r²SCAN gives a Ge vacancy near the interface of SiO2 on Si0.5Ge0.5(001) strained to Si (2.0 Å into the Si0.5Ge0.5 from interface 2, at a site bonded to 1 Ge + 3 Si, Fermi level at the VBM of Si0.5Ge0.5, against Ge) (remark: one site in one model; the defect moves or rebonds away from this site; not converged with the cell's size; not checked against measurements) an E_f (q = +1) of 3.19 eV.
r²SCAN gives a Mg-vacancy complex in diamond (carbon) (total magnetization (μB): 0 for q = 0, 1 for q = -1, metastable minimum for q = -1) (remark: may be a broken-symmetry spin state; such energies were too low in their lab check) a vertical emission energy for radiative capture of an electron by the defect in charge state 0 of 2.40 eV, a vertical photoionization energy for electron emission from charge state -1 of 2.60 eV, a vertical emission energy for radiative capture of a hole by the defect in charge state -1 of 1.76 eV and an E_abs for hole photoemission to the valence band from q = 0 (vertical) of 1.96 eV.
r²SCAN predicts that Al3Sc (scandium trialuminide) (Pm-3m) (L1₂, equal biaxial tensile strain within (111), zero stress normal to the plane) (remark: not checked against measurements; in r2SCAN an instability sets in before the peak) has a biaxial σ_ideal (true stress, first peak) of 14.4 GPa, an in-plane equibiaxial strain ΔL/L0 at the stress peak of 20 % and an ideal strength normalized by the biaxial modulus of 0.061.
rev-vdW-DF2//r2SCAN+rVV10 gives the reaction O-Si(SiCl3)Cl2* + Me2NNH2 → O-Si(SiCl3)Cl(NHNMe2)* + HCl (co-reactant's ligand exchange; following O-H* + Si2Cl6 → O-Si(SiCl3)Cl2* + HCl; the grafted Si is bonded to one O of the surface; SiCl3 = trichlorosilyl) on α-cristobalite SiO2(101) surface with 4.9 single silanol groups/nm² (calculated in a cell of 1.63 square nanometers) (remark: not checked against measurements) an energy of adsorption of the unreacted species (exothermic taken as negative) of -0.92 eV, an energy of reaction ΔEr (reactants and products both separated) of -0.04 eV, an energy of the separated products relative to the separated reactants for the best site identified of -0.15 eV, a reaction energy from isolated reactants to adsorbed products (before desorption) of -0.45 eV and a desorption energy of the gas-phase product of 0.41 eV.
RPBE predicts that a 6-atom Ni cluster on bare TaC(100) (unreacted with the surface) (remark: the same calculation in r2SCAN+rVV10 missed its lab check; the heaped form may be barely stable, or a saddle) has a flat-lying to heaped or upright conversion energy of 0.19 eV.
HSE predicts that a pair made of Cr in an interstitial position and a substitutional Ga atom in diamond cubic silicon (Fd-3m) (spin state with total moment 4 μB for defect charge +1 and 5 μB for defect charge 0) has a (+1/0) CTL above the VBM of 0.27 eV and a (+1/0) CTL below the CBM of 0.87 eV.
r2SCAN+rVV10 predicts that polar orthorhombic (Pca21) ZrO2 with Mg on 6.25% of the cation sites and Nb on 12.5% of the cation sites (stress-free, one quasi-random Zr26Nb4Mg2O64 cell, uniform polarization reversal with the polar and spacer layers swapping roles) (remark: not checked against measurements; the band's highest image may be no saddle; another path to the same state is lower) has a ferroelectric switching barrier of 71.9 meV per formula unit.
rev-vdW-DF2 predicts that the reaction Ti(N(CH3)2)3(Cp)* → Ti(CH3NCH2)(N(CH3)2)2(Cp)* + H* on N/Ti-terminated TiN(100) (remark: the barrier may be too low, as DFT didn't follow the whole path) has a TS C···H distance (bond cleavage) of 1.50 angstrom, a rigid-slab imaginary frequency at the first-order saddle point, given as a positive number of 1065 cm-1, a q_Bader(ads) at the TS of -0.66 e and a ZPE(TS) − ZPE(reactant state) of -0.14 eV.